[r²SCAN+rVV10] otherwise hydrogen-saturated 2×1 silicon (001) surface, band of the rock of BH2 bonded to Ge and Si (mixed with the twist of BH2 bonded to Ge and Si; one mode per cell) at the reacting site after the step B2H6(g) → BH3* + BH3(g) (at the two atoms of one dimer (bare Si and bare Ge)), 2.4 nm² cell (remark: not checked against measurements; this method's intensities are noisy on Si and Ge, and weak ones by twofold or more; the product may have lower forms): infrared intensity per cell for polarization perpendicular to the surface = 0.1 km/mol
[rev-vdW-DF2] clean GaN(0001)-2×2 with Ga adatoms, band of the O-H stretch of OH bonded to Ga (one mode per cell) at the reacting site after the step H2O(g) → OH* + H* (at an adatom and the nearest rest atom (bare Ga and bare Ga)), 1.0 nm² cell (remark: not checked against measurements; the product may have lower forms): infrared intensity per cell for polarization perpendicular to the surface = 0.3 km/mol
[r²SCAN+rVV10] HfO2(-111) (monoclinic, hydroxylated, terminal OH 2.3/nm², bridging OH 2.3/nm²), band of the C-C stretch of CH bonded to two C (mixed with the bend of CH bonded to two C; skeletal bend at CH bonded to two C; the 3rd highest in wavenumber of 3 such; one mode per cell) at the reacting site after the step OH* + aniline → NHPh* + H2O, 1.3 nm² cell (remark: not checked against measurements; the product may have lower forms): infrared intensity per cell for polarization perpendicular to the surface = 0.6 km/mol
[rev-vdW-DF2] OH-terminated amorphous SiO2 (4.1 OH nm⁻²), band of the skeletal bend at N bonded to two C and Si (mixed with the skeletal bend at Si bonded to two C, N and O; one mode per cell) at the reacting site after the step O-H* + SiMe3(NMe2) → O-SiMe2(NMe2)* + CH4, 1.5 nm² cell (remark: not checked against measurements; one small patch, and a learned potential made the glass; the product may have lower forms; less sure, as it couples to atoms that were held): infrared intensity per cell for polarization perpendicular to the surface = 6.7 km/mol
[rev-vdW-DF2] β-Si3N4(0001) with 6.0 NH2 and 6.0 NH per nm², band of the rock of CH3 bonded to N (the 2nd highest in wavenumber of 3 such; 2 modes per cell) at the reacting site after the step N-H* + SiMe2(NMe2)2 → N-SiMe(NMe2)2* + CH4, 1.5 nm² cell (remark: not checked against measurements; the product may have lower forms): infrared intensity per cell for polarization perpendicular to the surface = 1.4 km/mol
[r²SCAN+rVV10] pristine Ru(0001), band of the Mo-F stretch of F bonded to Mo (one mode per cell) at the reacting site after the step MoF6 → MoF5* + F*, 1.0 nm² cell (remark: not checked against measurements; the product may have lower forms): infrared intensity per cell for polarization perpendicular to the surface = 53 km/mol
[r²SCAN+rVV10] hydroxylated monoclinic ZrO2(-111), with 4.5 bridging OH per nm², band of the antisymmetric deformation of CH3 bonded to Si (6 modes per cell) at the reacting site after the step O-H* + SiMe3(NMe2) → O-SiMe3* + HNMe2, 1.3 nm² cell (remark: not checked against measurements; the product may have lower forms): infrared intensity per cell for polarization perpendicular to the surface = 6.2 km/mol
[GGA-PBEsol] OH/H-terminated Ge(100)-(2×1) (one of each per dimer, all OH on the same side of the dimer row), band of the bend of GeH bonded to three Ge (2 modes per cell) at the reacting site before the step O-H* + Hf(NMe2)4 → O-Hf(NMe2)3* + HNMe2, 1.3 nm² cell (remark: not checked against measurements): infrared intensity per cell for polarization perpendicular to the surface = 0.4 km/mol
[rev-vdW-DF2] NH2/H-terminated AlN(10-10) (one NH2 on each surface Al, one H on each surface N), band of the bend of NH bonded to three Al (the highest in wavenumber of 4 such; one mode per cell) at the reacting site after the step N-H* + SiMe3(NMe2) → N-SiMe3* + HNMe2, 0.9 nm² cell (remark: not checked against measurements; the product may have lower forms): infrared intensity per cell for polarization perpendicular to the surface = 0.0 km/mol
[r²SCAN+rVV10] amorphous Si2N2O slab bearing 1.7 NH2, 3.4 OH and 3.4 NH per square nanometer of surface, band of the bend of OH bonded to Si (mixed with the antisymmetric Si-N stretch of NH bonded to two Si; the 2nd highest in wavenumber of 3 such; one mode per cell), 1.2 nm² cell (remark: not checked against measurements; one small patch, and a learned potential made the glass): infrared intensity per cell for polarization perpendicular to the surface = 0.1 km/mol
[GGA-PBEsol] clean (0001) face of α-phase Al2O3, band of the symmetric N-C stretch of CH3 bonded to N (mixed with the rock of CH3 bonded to N; one mode per cell) at the reacting site after the step SiMe3(NMe2) → SiMe3* + NMe2*, 1.4 nm² cell (remark: not checked against measurements; the product may have lower forms; rough, from few k-points): sum of the two in-plane components of the infrared intensity per cell = 17 km/mol